Computed values

GaInSb₂ in P3m1, trigonal was studied in PET-OMAD-S (machine-learned potential), where its volume equals 31.5 Å³ per atom.
Within CHGNet 0.3.0 (machine-learned potential), AlGa₃O₆ in Cm, monoclinic (+3% [001] uniaxial strain, lateral dimensions fixed) is found to have an energy relative to the unstrained cell of 7.271 meV/atom and a uniaxial stress, positive in tension of 7.103 GPa.
Within HSE06@PBE, Li2TaNbO6 in R-3 is found to have a calculated band gap of 4.72 eV.
Within PET-MAD-S 1.6+D3(BJ) (machine-learned potential), trigonal selenium in P3₂21, trigonal (under biaxial strain of -0.8% in the (0001) plane) (remark: doubtful: it relaxed to a cell whose proportions differ from the given one's by over 8%) is found to have a lowest optical phonon at the zone centre (negative if imaginary) of 96.43 cm⁻¹.